According to HSE06, the (100) surface plane of Pt2CuGa in I4/mmm, #139 (6.0-Å-thick slab) (remark: doubtful: the k-mesh, or the interpolation on it, may be too coarse) has an electron work function of 4.89 eV.
According to HSE06, the (10-10) surface plane of ReO3 in P6/mmm, #191 (12.3-Å-thick slab) has an electron work function of 6.88 eV. As measured, ReO3 (Pm-3m) has a work function of 6.75 eV (polycrystalline thin film).
According to PBEsol, the (10-11) surface plane of Pd2Ni2Zn3 in R-3m, #166 (3.5-Å-thick slab) has an electron work function of 4.38 eV.
At the r2SCAN level, the (100) surface plane of Pt3Ni in I4/mmm, #139 (3.8-Å-thick slab) (remark: doubtful) shows an electron work function of 5.56 eV.
At the vdW-DF-C09 level, a (010) film of IrNiO4 (about 12 Å thick ({110} on the underlying tetragonal axes), with S for the outermost O) shows an electron work function of 5.67 eV.
At the PBEsol level, a (110) surface slab of HfAuCuIn (roughly 9 Å in thickness, outermost Cu sites occupied by Ag) shows an electron work function of 4.67 eV.
According to r2SCAN, a (100) surface slab of Au3CuIn (film thickness ~8 Å, plane indexed on the ordered lattice, Ga replacing the outermost In atoms) has an electron work function of 4.66 eV.
At the HSE06 level, the (001) surface of Y2HfN3 in I4/mmm (14.1 Å film) shows an electron work function of 2.16 eV.
According to r2SCAN, the (010) surface plane of NiCo2Se4 in C2/m, #12 (5.3-Å-thick slab) has an electron work function of 5.24 eV.
According to PBEsol, the (101) surface plane of La5Ag4Cu in P4/mmm, #123 (10.8-Å-thick slab) has an electron work function of 3.32 eV.
According to HSE06, a (11-20) film of TiAuAl (about 11 Å thick) has an electron work function of 4.58 eV.
At the r²SCAN+SOC level, the (101) surface plane of ordered Ta0.8Nb0.2Ir in P4/mmm, #123 (11.3-Å-thick slab) shows an electron work function of 4.35 eV.
At the BEEF-vdW level, the (101) surface plane of V5Pt4Ni in P4/mmm, #123 (7.9-Å-thick slab) shows an electron work function of 4.73 eV.
According to HSE06, the neutral Sb vacancy in a sheet of Sb2Te5 (35 atoms per supercell) has an electron work function of 4.27 eV.
At the GAM level, the (100) surface of HfCoGe2 in P4/nmm (11.3 Å film) shows an electron work function of 4.11 eV.
According to r²SCAN+rVV10, the (110) surface plane of NbPdSi in Pnma, #62 (4.9-Å-thick slab) has an electron work function of 4.59 eV.
According to PBEsol, the (001) surface plane of Ni2SeTe2 in P-1, #2 (19.9-Å-thick slab) has an electron work function of 4.73 eV.
According to PBEsol, the (100) surface plane of WSi2C3 in I-4m2, #119 (4.7-Å-thick slab) has an electron work function of 5.16 eV.
At the HSE06 level, the (11-20) surface of SnGe3 in R-3 (5.2 Å film) shows an electron work function of 4.65 eV.
At the r2SCAN level, the (10-10) surface plane of MgScCu2 in P6_3/mmc, #194 (11.4-Å-thick slab) shows an electron work function of 3.71 eV.
At the r2SCAN level, the (100) surface plane of In4SbSe3 in I4/mmm, #139 (5.9-Å-thick slab) (remark: doubtful) shows an electron work function of 4.41 eV.
At the HSE06 level, the (110) surface plane of HfRhCuZn in F-43m, #216 (8.7-Å-thick slab) shows an electron work function of 4.37 eV.
At the SCAN+rVV10 level, a sheet of HfZrSeTe3 in Cm (1 layer) shows an electron work function of 4.88 eV.
At the r2SCAN level, the (100) surface plane of Ni2AuZn in Pmmn, #59 (6.4-Å-thick slab) shows an electron work function of 4.97 eV.
According to r2SCAN, the (110) surface plane of Ti3IrO in Cmcm, #63 (11.4-Å-thick slab) (remark: doubtful: the cells may differ in a second way, such as a distortion that only some of them made, so their differences needn't come from the stated change) has an electron work function of 3.50 eV.
At the HSE03 level, the (100) surface plane of NbMoGe4 in C2/m, #12 (12.5-Å-thick slab) shows an electron work function of 4.20 eV.
According to r²SCAN+D3(BJ), a sheet of NbTi2Sn2S10 in C2/m (2 layers) (remark: doubtful: the cells may differ in a second way, such as a distortion that only some of them made, so their differences needn't come from the stated change) has an electron work function of 5.93 eV.
At the HSE06 level, the (11-20) surface plane of LaScNi2Ga2 in P-3m1, #164 (8.5-Å-thick slab) shows an electron work function of 3.62 eV.
According to r²SCAN+SOC, the (11-20) surface plane of MgScPd4Sn2 in R-3m, #166 (4.6-Å-thick slab) has an electron work function of 3.98 eV.
According to PBEsol, the (001) surface plane of Sc4O5 in I4/m, #87 (4.3-Å-thick slab) has an electron work function of 2.32 eV.
At the PBEsol level, the (010) surface of Mg2Au3Cu in Cmmm (6.7 Å film) shows an electron work function of 4.37 eV.
According to LDA, the (110) surface plane of MgRh2In in Fm-3m, #225 (8.9-Å-thick slab) has an electron work function of 4.67 eV.